Calculated properties

Zr2CN (R-3m), Hf substituting for Zr, 1 in 14; SevenNet-0 (machine-learned potential); energy of substitution: -0.25 eV